Computed values

Q: What does PBEsol give for TiPdGe [P-62m] (+1.6% uniaxial strain along [0001])?
A: The density of states within about 0.2 eV of the Fermi energy is 0.570 states/eV per atom, the energy relative to the unstrained structure is 1.565 meV atom⁻¹ and the σ (uniaxial, tension positive) is 1.832 GPa.

Task: estimate the optPBE-vdW result for Mn<sub>2</sub>P<sub>2</sub>Sc [I4/mmm, No. 139].
Answer: density of states within about 0.2 eV of the Fermi energy 0.773 states/eV per atom, spin polarization P close to the Fermi level -31.95 % and maximum spin magnetic moment on a single atom 0.785 μ_B

Q: What does rVV10 give for HfS<sub>2</sub>Se<sub>2</sub>Sn [Cm, No. 8]?
A: The density of states within about 0.2 eV of the Fermi energy is 0.225 states/eV per atom, the G<sub>H</sub> is 15.51 GPa, the Young's modulus (Voigt–Reuss–Hill average) is 39.90 GPa and the ν<sub>VRH</sub> is 0.286.

Task: estimate the rMS-RPBEl result for FeMoTi<sub>6</sub> [I4/mmm, No. 139] (+2.25% strain along [001], no Poisson relaxation).
Answer: density of states within about 0.2 eV of the Fermi energy 1.278 states/eV per atom

Task: estimate the PBEsol result for AlGaLa<sub>4</sub>Ru<sub>4</sub> [C2, No. 5] ((100) biaxial strain, ε = -1.2%).
Answer: density of states within about 0.2 eV of the Fermi energy 0.612 states/eV per atom, energy relative to the unstrained structure 1.843 meV atom⁻¹ and mean in-plane normal stress in the tension-positive convention -1.065 GPa

Task: estimate the r2SCAN result for Cr<sub>2</sub>GaRu<sub>3</sub> [P4/mmm, No. 123].
Answer: density of states within about 0.2 eV of the Fermi energy 0.839 states/eV per atom, spin polarization P close to the Fermi level 87.18 % and maximum spin magnetic moment on a single atom 2.026 μ_B

Q: What does rSCAN give for TaIr [Pm-3m]?
A: The density of states within about 0.2 eV of the Fermi energy is 1.267 states/eV per atom and the Fermi velocity averaged over the Fermi surface is 4.979 10⁵ m/s.

Task: estimate the r2SCAN result for Fe<sub>2</sub>Mn<sub>4</sub>PbSn [P-4m2, No. 115] (remark: not the ground state).
Answer: density of states within about 0.2 eV of the Fermi energy 0.633 states/eV per atom, spin polarization P close to the Fermi level -33.56 % and maximum spin magnetic moment on a single atom 3.454 μ_B

Q: What does r2SCAN give for Bi<sub>2</sub>LaSi [P4/mmm, No. 123] (same cell size and shape as LaGeBi<sub>2</sub>) (remark: doubtful)?
A: The density of states within about 0.2 eV of the Fermi energy is 0.639 states/eV per atom and the Fermi velocity averaged over the Fermi surface is 6.831 10⁵ m/s.

Q: What does PBEsol give for AlB<sub>4</sub>Mn<sub>2</sub>W [Pmmm, No. 47]?
A: The density of states within about 0.2 eV of the Fermi energy is 0.441 states/eV per atom, the spin polarization P close to the Fermi level is 18.33 %, the maximum spin magnetic moment on a single atom is 1.206 μ_B, the magnetocrystalline anisotropy energy (MAE, easy axis positive) is 0.018 meV atom⁻¹, the MAE density (easy axis if positive) is 0.313 MJ/m³ and the local orbital moment on the most magnetic species is 0.001 μ_B.

Task: estimate the r2SCAN result for Ru7Al3 [C2/m] (at 8 GPa).
Answer: density of states within about 0.2 eV of the Fermi energy 0.686 states/eV per atom

Task: estimate the mBEEF result for AlCu<sub>3</sub>Nb [Cmcm, No. 63].
Answer: density of states within about 0.2 eV of the Fermi energy 0.446 states/eV per atom

Q: What does PBEsol give for Ag<sub>5</sub>Hf<sub>2</sub> [I4/mmm, No. 139]?
A: The density of states within about 0.2 eV of the Fermi energy is 0.356 states/eV per atom.

Task: estimate the v2-sregTM result for Ge<sub>2</sub>LaRu<sub>2</sub>Sr [P4mm, No. 99] (strained +4.5% in shear between [100] and [001]).
Answer: density of states within about 0.2 eV of the Fermi energy 0.746 states/eV per atom

Q: What does MS0 give for Ag<sub>2</sub>BaSe<sub>4</sub>Tl [I-42m, No. 121]?
A: The density of states within about 0.2 eV of the Fermi energy is 0.246 states/eV per atom.

Task: estimate the BEEF-vdW result for Hf<sub>4</sub>Mn [Ibam, No. 72] ((001) biaxial strain, ε = -0.5%).
Answer: density of states within about 0.2 eV of the Fermi energy 1.116 states/eV per atom, spin polarization P close to the Fermi level -10.10 % and maximum spin magnetic moment on a single atom 0.758 μ_B

Q: What does optPBE-vdW give for Zr4GaSi [I422]?
A: The density of states within about 0.2 eV of the Fermi energy is 0.786 states/eV per atom.

Q: What does PBEsol give for AlIn<sub>2</sub>O<sub>6</sub>Ti [R3, No. 146] (biaxially strained by +2% in the (0001) plane, cell otherwise fixed)?
A: The density of states within about 0.2 eV of the Fermi energy is 0.377 states/eV per atom, the spin polarization P close to the Fermi level is 75.12 %, the maximum spin magnetic moment on a single atom is 0.502 μ_B, the energy relative to the unstrained structure is 12.10 meV atom⁻¹ and the mean in-plane normal stress in the tension-positive convention is 8.956 GPa.

Q: What does SOGGA11 give for FeAlSn [I4mm] (+1.5% biaxial strain in the (001) plane)?
A: The density of states within about 0.2 eV of the Fermi energy is 0.227 states/eV per atom, the Fermi velocity averaged over the Fermi surface is 5.223 10⁵ m/s, the spin polarization P close to the Fermi level is 89.54 %, the maximum spin magnetic moment on a single atom is 1.207 μ_B, the energy relative to the unstrained structure is 1.688 meV atom⁻¹ and the mean in-plane normal stress in the tension-positive convention is 1.350 GPa.

Q: What does LDA give for Au<sub>4</sub>Cu<sub>3</sub>Pt [Pmmm, No. 47]?
A: The density of states within about 0.2 eV of the Fermi energy is 0.331 states/eV per atom.

Q: What does SOGGA11 give for BiCoLa<sub>4</sub>Sb [Amm2, No. 38]?
A: The density of states within about 0.2 eV of the Fermi energy is 0.705 states/eV per atom.

Task: estimate the vdW-DF3-opt2 result for GaPd<sub>2</sub>RhSc<sub>4</sub> [R-3m, No. 166].
Answer: density of states within about 0.2 eV of the Fermi energy 0.575 states/eV per atom

Task: estimate the MS0 result for PdSc<sub>2</sub>Si<sub>2</sub> [C2/m, No. 12] (remark: doubtful: the average over energy may be far from the value at the Fermi level itself, and can even change the other way).
Answer: density of states within about 0.2 eV of the Fermi energy 0.655 states/eV per atom

Task: estimate the HSE06 result for β-AlPt.
Answer: density of states within about 0.2 eV of the Fermi energy 0.256 states/eV per atom and Fermi velocity averaged over the Fermi surface 13.01 10⁵ m/s

Q: What does PBEsol give for Ni2In-type MnNiSi (external pressure of 1.5 GPa)?
A: The density of states within about 0.2 eV of the Fermi energy is 0.610 states/eV per atom, the spin polarization P close to the Fermi level is -9.11 %, the maximum spin magnetic moment on a single atom is 2.243 μ_B, the magnetocrystalline anisotropy energy (MAE, easy axis positive) is -0.001 meV atom⁻¹, the MAE density (easy axis if positive) is -0.012 MJ/m³ and the local orbital moment on the most magnetic species is 0.011 μ_B.

Task: estimate the optB88-vdW result for Ni6ZnPb [P-6m2].
Answer: density of states within about 0.2 eV of the Fermi energy 1.123 states/eV per atom, spin polarization P close to the Fermi level -39.33 % and maximum spin magnetic moment on a single atom 0.179 μ_B

Q: What does OFR2 give for TiAl7 [Fm-3m]?
A: The density of states within about 0.2 eV of the Fermi energy is 0.638 states/eV per atom.

Task: estimate the PBEsol result for Ca<sub>2</sub>O<sub>4</sub>Ta [I4/mmm, No. 139].
Answer: density of states within about 0.2 eV of the Fermi energy 0.340 states/eV per atom

Task: estimate the r²SCAN+SOC result for Nb3Ru2Mo2 [R-3m].
Answer: density of states within about 0.2 eV of the Fermi energy 0.869 states/eV per atom

Task: estimate the BEEF-vdW result for Co<sub>2</sub>Cu<sub>2</sub>FePt<sub>4</sub> [Cm, No. 8].
Answer: density of states within about 0.2 eV of the Fermi energy 0.887 states/eV per atom, spin polarization P close to the Fermi level -60.68 % and maximum spin magnetic moment on a single atom 2.963 μ_B

Q: What does LDA give for HfFeRhIn [F-43m]?
A: The density of states within about 0.2 eV of the Fermi energy is 0.211 states/eV per atom and the Fermi velocity averaged over the Fermi surface is 2.961 10⁵ m/s.

Task: estimate the HSE06 result for B<sub>4</sub>CoCr<sub>4</sub>Ni [Pmmm, No. 47].
Answer: density of states within about 0.2 eV of the Fermi energy 0.340 states/eV per atom